Q: What does r2SCAN give for TiCrIrGa (F-43m, no. 216)?
A: The plasma energy is 0.92 eV, the rms electron group velocity at E_F is 0.87 ×10⁵ m/s and the figure of merit ρ_0λ is 54.9 ×10⁻¹⁶ Ω m².